## double perovskite Sr2CoNbO6 (Fm-3m), temperature: 300
self-consistent phonons (a learned potential corrected by r²SCAN+U, on DFT's structure as the potential relaxed it when warm) results
minimum static SCPH frequency in the superlattice at 300 K with an r2SCAN+U-corrected potential: 77 cm^-1
lowest static phonon frequency among cell-doubling modes, from SCPH at 300 K using an r2SCAN+U-corrected interatomic potential: 97 cm^-1
SCPH-renormalized static frequency of the softest optical phonon at q = 0 and T = 300 K in an ML potential corrected to r2SCAN+U: 78 cm^-1
anharmonicity score at 300 K with quantum zero-point motion (SCPH with an r2SCAN+U-corrected potential): 0.17
volume per atom at 300 K from SCPH with an r2SCAN+U-corrected potential: 11.86 Å3/atom
phonon free energy at 300 K by SCPH using a machine-learned potential corrected to r2SCAN+U: 36.1 meV/atom